DFT-HSE06 run on NbAl [P4/nmm] finished: average DOS within approximately ±0.2 eV of the Fermi level = 0.518 states/eV per atom, average vF = 5.222 10⁵ m/s
DFT-PBEsol run on TaW3CN3 [Pmm2], at the lattice parameters of VW3CN3 finished: average DOS within approximately ±0.2 eV of the Fermi level = 0.346 states/eV per atom
DFT-r2SCAN run on GeSiC [P3m1], under 12 GPa pressure finished: average DOS within approximately ±0.2 eV of the Fermi level = 0.177 states/eV per atom
DFT (LDA) run on Mg3YCu4 [P4/mmm] finished: average DOS within approximately ±0.2 eV of the Fermi level = 0.496 states/eV per atom
rev-vdW-DF2 run on PtNiSi2 [Pmc2_1], at the lattice parameters of CoNiSi2 finished: average DOS within approximately ±0.2 eV of the Fermi level = 0.243 states/eV per atom
DFT-PBEsol run on Ta3Cd [Cmmm] finished: average DOS within approximately ±0.2 eV of the Fermi level = 0.917 states/eV per atom, average vF = 3.947 10⁵ m/s, Hill shear modulus = 54.19 GPa, VRH Young's modulus = 146.8 GPa, VRH Poisson's ratio = 0.355, polycrystalline longitudinal elastic wave velocity vl = 4.001 km s⁻¹
r2SCAN+SOC run on W3Rh2Pt [P4/mmm] finished: average DOS within approximately ±0.2 eV of the Fermi level = 0.470 states/eV per atom
DFT-r2SCAN run on SbAlB2P4 [Pm], at the lattice parameters of GaAlB2P4 finished: average DOS within approximately ±0.2 eV of the Fermi level = 0.277 states/eV per atom
HSE12 run on CaPdGa2Ge [I4mm] finished: average DOS within approximately ±0.2 eV of the Fermi level = 0.218 states/eV per atom
N12 run on Mo2Al [Fmmm] finished: average DOS within approximately ±0.2 eV of the Fermi level = 0.657 states/eV per atom, average vF = 5.261 10⁵ m/s, polarization-averaged intraband plasma energy = 6.056 eV, directionally averaged resistivity–mean free path product = 8.185 10⁻¹⁶ Ω m²
DFT-PBEsol run on Zr4W [I4/m], at the lattice parameters of Ta4W finished: average DOS within approximately ±0.2 eV of the Fermi level = 1.114 states/eV per atom
TPSS run on Ga3NPSb [P3m1], under 4 GPa pressure finished: average DOS within approximately ±0.2 eV of the Fermi level = 0.186 states/eV per atom
r2SCAN+rVV10 run on B2 CoFe [Pm-3m], -1.2% (110) biaxial strain finished: average DOS within approximately ±0.2 eV of the Fermi level = 0.362 states/eV per atom, average vF = 6.407 10⁵ m/s, spin polarization near the Fermi level = -29.29 %, maximum spin magnetic moment on a single atom = 3.067 Bohr magnetons, strain-induced change in total energy = 4.532 meV per atom, mean in-plane normal stress in the tension-positive convention = -5.563 GPa [experimental value: unstrained CoFe (Pm-3m): ordered moment 2.9 μB (for Fe, ordered alloy, neutron diffraction and magnetometer)]
vdW-DF-cx run on BaYIn2 [P4/mmm] finished: average DOS within approximately ±0.2 eV of the Fermi level = 0.698 states/eV per atom, average vF = 4.299 10⁵ m/s
DFT-PBEsol run on ZrNi6Al [P4/mmm], +3% biaxial strain in the (110) plane finished: average DOS within approximately ±0.2 eV of the Fermi level = 0.783 states/eV per atom, strain-induced change in total energy = 22.31 meV per atom, mean in-plane normal stress in the tension-positive convention = 9.709 GPa
r2SCAN+D3(BJ)+SOC run on PtGe2 [Pnnm] finished: average DOS within approximately ±0.2 eV of the Fermi level = 0.330 states/eV per atom
WC run on W2GeSi [Fm-3m] finished: average DOS within approximately ±0.2 eV of the Fermi level = 1.081 states/eV per atom, average vF = 4.230 10⁵ m/s
DFT-r2SCAN run on ZnNbCu4 [F-43m], at the lattice parameters of MgNbCu4 finished: average DOS within approximately ±0.2 eV of the Fermi level = 0.799 states/eV per atom
PBEsol+SOC run on Ti3Mn2Fe [P4/mmm], +3% biaxial (001) strain at constant perpendicular cell length finished: average DOS within approximately ±0.2 eV of the Fermi level = 0.824 states/eV per atom, maximum spin magnetic moment on a single atom = 0.917 Bohr magnetons, max. abs. orbital moment on a single atom = 0.012 Bohr magnetons
DFT-PBEsol run on TiFeNiAl [F-43m], +4.5% biaxial strain in the (001) plane finished: average DOS within approximately ±0.2 eV of the Fermi level = 0.710 states/eV per atom, average vF = 2.959 10⁵ m/s, maximum spin magnetic moment on a single atom = 0.000 Bohr magnetons, strain-induced change in total energy = 34.48 meV per atom, mean in-plane normal stress in the tension-positive convention = 11.33 GPa
optB88-vdW run on NbTa2W3 [P4/mmm] finished: average DOS within approximately ±0.2 eV of the Fermi level = 0.714 states/eV per atom
WC run on RuNiCu2Al4 [Pmmm] finished: average DOS within approximately ±0.2 eV of the Fermi level = 0.348 states/eV per atom
optB88-vdW run on Ta2MoSe4Te2 [P3m1], under uniaxial strain of -3.6% in the [11-20] direction finished: average DOS within approximately ±0.2 eV of the Fermi level = 0.663 states/eV per atom
DFT-PBEsol run on copper (Cu) [Fm-3m], under uniaxial strain of +1% in the [110] direction finished: average DOS within approximately ±0.2 eV of the Fermi level = 0.300 states/eV per atom, average vF = 10.84 10⁵ m/s, polarization-averaged intraband plasma energy = 9.047 eV, directionally averaged resistivity–mean free path product = 6.544 10⁻¹⁶ Ω m², strain-induced change in total energy = 0.522 meV per atom, uniaxial stress (tension positive) = 1.441 GPa [experimental value: unstrained Cu (Fm-3m): plasma energy 8.4 eV (300 K, infrared Drude fit)]